{"compound": "orthorhombic Ti4Co3Cu", "space_group": "#47", "method": "optB88-vdW", "electronic DOS in a window of about ±0.2 eV centered on the Fermi energy [states/eV per atom]": 1.116, "spin polarisation in the vicinity of the Fermi level [%]": 19.16, "largest atomic spin magnetic moment [μ_B]": 0.665}
{"compound": "hexagonal Sc2N", "space_group": "#186", "method": "r2SCAN", "electronic DOS in a window of about ±0.2 eV centered on the Fermi energy [states/eV per atom]": 0.706, "directionally averaged bare plasma frequency [eV]": 2.947, "Drude ħω_p (ab-plane component) [eV]": 3.177, "ħω_p,c [eV]": 2.421, "bulk resistivity × MFP, directional mean [10⁻¹⁶ Ω m²]": 16.29, "basal-plane ρλ [10⁻¹⁶ Ω m²]": 14.88}
{"compound": "tetragonal ScPtAu", "space_group": "#107", "method": "AM05", "electronic DOS in a window of about ±0.2 eV centered on the Fermi energy [states/eV per atom]": 0.495, "average Fermi velocity [10⁵ m/s]": 4.881}
{"compound": "orthorhombic InGa2NAs2", "space_group": "#44", "method": "AM05", "electronic DOS in a window of about ±0.2 eV centered on the Fermi energy [states/eV per atom]": 0.078}
{"compound": "hexagonal Mn2N", "space_group": "#194", "system": "P = 6 GPa", "method": "PBEsol", "electronic DOS in a window of about ±0.2 eV centered on the Fermi energy [states/eV per atom]": 0.833}
{"compound": "Nb3Ga", "space_group": "Pmmn", "method": "r2SCAN", "electronic DOS in a window of about ±0.2 eV centered on the Fermi energy [states/eV per atom]": 0.751}
{"compound": "hexagonal LiSnP", "space_group": "#186", "system": "keeping the LiZnP lattice", "method": "LDA", "electronic DOS in a window of about ±0.2 eV centered on the Fermi energy [states/eV per atom]": 0.281}
{"compound": "tetragonal Ta3Ni2", "space_group": "#139", "method": "HSE06", "electronic DOS in a window of about ±0.2 eV centered on the Fermi energy [states/eV per atom]": 0.516, "isotropic shear modulus μ (Hill approximation) [GPa]": 88.44, "VRH Young's modulus [GPa]": 233.6, "elastic tensor component C11 [GPa]": 308.5, "elastic tensor component C12 [GPa]": 191.3, "elastic tensor component C13 [GPa]": 168.6}
{"compound": "trigonal CaWF6", "space_group": "#149", "method": "r2SCAN+SOC", "electronic DOS in a window of about ±0.2 eV centered on the Fermi energy [states/eV per atom]": 1.342}
{"compound": "trigonal ordered Sn0.375Ge0.25Si0.375", "space_group": "#156", "system": "P = 1 GPa", "method": "HSE06", "electronic DOS in a window of about ±0.2 eV centered on the Fermi energy [states/eV per atom]": 0.100}
{"compound": "orthorhombic CoCu5", "space_group": "#65", "method": "vdW-DF2", "electronic DOS in a window of about ±0.2 eV centered on the Fermi energy [states/eV per atom]": 0.733, "spin polarisation in the vicinity of the Fermi level [%]": -58.83, "largest atomic spin magnetic moment [μ_B]": 1.393}
{"compound": "trigonal ordered ZrS0.5Se0.5Te", "space_group": "#156", "system": "biaxial ε∥ = -2%, (0001) plane", "method": "HSE06", "electronic DOS in a window of about ±0.2 eV centered on the Fermi energy [states/eV per atom]": 0.126}
{"compound": "orthorhombic ZrWB4", "space_group": "#71", "method": "PBEsol", "electronic DOS in a window of about ±0.2 eV centered on the Fermi energy [states/eV per atom]": 0.274, "isotropic shear modulus μ (Hill approximation) [GPa]": 218.6, "VRH Young's modulus [GPa]": 525.7, "Poisson's ratio from the Hill-averaged bulk and shear moduli": 0.203, "vL (polycrystal) [km s⁻¹]": 7.849, "S-wave velocity of the polycrystalline material [km s⁻¹]": 4.792}
{"compound": "monoclinic InZn", "space_group": "#12", "method": "WC", "electronic DOS in a window of about ±0.2 eV centered on the Fermi energy [states/eV per atom]": 0.331, "average Fermi velocity [10⁵ m/s]": 13.70, "directionally averaged bare plasma frequency [eV]": 9.942, "bulk resistivity × MFP, directional mean [10⁻¹⁶ Ω m²]": 7.690}
{"compound": "tetragonal BaMgAu2Ga", "space_group": "#119", "method": "HSE12", "electronic DOS in a window of about ±0.2 eV centered on the Fermi energy [states/eV per atom]": 0.376}
{"compound": "cubic MnFe2Si", "space_group": "#225", "system": "+1.6% biaxial strain in (110), no Poisson relaxation", "method": "LDA", "electronic DOS in a window of about ±0.2 eV centered on the Fermi energy [states/eV per atom]": 1.019, "average Fermi velocity [10⁵ m/s]": 1.319, "spin polarisation in the vicinity of the Fermi level [%]": 96.44, "largest atomic spin magnetic moment [μ_B]": 2.349}